DFT results

PET-OMAD-S (machine-learned potential) predicts that intermetallic Pd5Au2Zn2 [#12] has an atomic volume of 14.8 A^3/atom.